Computed values

| Compound | Space group | Case | Functional | Result |
|---|---|---|---|---|
| ZrNbTi₂Si₄ | Pmm2 | at 10 GPa | DFT-PBEsol | calculated bandgap energy 0.0 eV |
| SbVS4 | P3m1 | - | PBE+D3(BJ) | atomic volume 20 Å3/atom |